Simulation summary

Formula & System & Method & Remark & ¹⁷O A-tensor eigenvalue of smallest magnitude [MHz] & ¹⁷O A-tensor eigenvalue of intermediate magnitude [MHz] & Largest-magnitude principal value of the ¹⁷O hyperfine tensor [MHz] & Core-polarization contribution to the ¹⁷O isotropic hyperfine coupling constant [MHz] \\
\hline
theta-aluminium oxide & nearest-neighbor N_{O}–H_{i} pair, charge -1, spin 1/2, on the O site with 3 Al at a mean 1.83 Å, about Cs symmetry, nucleus: O with 3 Al at 1.79 to 1.86 Å, 2.39 Å from the atom with the most spin, mean of 2 alike & hybrid DFT (HSE06) & this charge is never the stable one & -63.9 & -64.3 & -78.2 & 2.34 \\
monoclinic hafnium dioxide & nearest-neighbor Sr_{Hf}–Ti_{Hf} pair, charge -1, spin 1/2, about C1 symmetry, nucleus: O with 3 Hf at 2.05 to 2.12 Å, 2.68 Å from the atom with the most spin & hybrid DFT (HSE06) & this charge is never the stable one & -1.37 & -1.51 & -14.0 & 3.28 \\